1. a single Sb adatom on bare NiAl(110): transition-state theory on RPBE with r2SCAN+rVV10's prefactor (remark: the same calculation in r2SCAN+rVV10 missed its lab check on barriers) site-to-site jump frequency per path along the second-easiest direction at 25 °C 2700 s⁻¹, site-to-site jump frequency per path along the second-easiest direction at 100 °C 160000 s⁻¹, site-to-site jump frequency per path along the second-easiest direction at 250 °C 1.7e+07 s⁻¹, site-to-site jump frequency per path along the second-easiest direction at 400 °C 2.2e+08 s⁻¹